Calculated properties

- Al₁₇P₁₈H₃ (011̄2) in R3m, rhombohedral: r2SCAN (remark: may be polar) surface energy per unit area 1.07 J/m^2
- body-centered cubic platinum: r2SCAN mass density 20.93 g/cm3, energy relative to the most stable decomposition products 95 meV atom⁻¹, cohesive energy (E_coh) 5.59 eV per atom, electronic density of states at the Fermi level N(E_F) 0.89 per eV per atom [measured: Pt (Fm-3m): cohesive energy 566 kJ/mol, or 5.87 eV per atom (atomisation enthalpy at 298 K); Pt (fc cubic, Fm-3m): density 21.5 g/cm³ (293 K)]
- YbPtInGa in Pnma, orthorhombic: r2SCAN+U energy of the trivalent state relative to the divalent state 0.27 eV per ion, divalent-to-trivalent volume collapse 4.9 %
- α-AgGaO2 in R-3m, Zn on Ga's site: a hydrogen-like model (on r2SCAN's band mass) (remark: a hydrogen-like estimate) dopant acceptor level above the VBM 0.09 eV, depth of the deepest CTL from the closest band edge 0.09 eV
- Ba3Sr3Be2O8 in R32: an optimally tuned hybrid (PBE-based) optimally tuned short-range exact-exchange fraction 25.4 %, second central moment of the Wannier function used in the tuning procedure 1.57 Å²
- MgWO₄·H₂O in P2₁/c, monoclinic: r2SCAN separation between the self-trapped electron level and the bottom of the conduction band 2.64 eV, self-trapping energy E_ST for electrons 1.22 eV, W-centered electron polaron level depth 2.64 eV
- In₂TeS₄ in I4/m, tetragonal: r2SCAN+rVV10 net spin moment 0.00 μ_B/atom
- K2NiF4-type CaNdAlO₄ in I4mm, tetragonal: r2SCAN mass density 5.56 g/cm3, energy relative to the most stable decomposition products 12 meV atom⁻¹ [measured: CaNdAlO4 (K2NiF4 type, I4/mmm): density 5.52 g/cm³]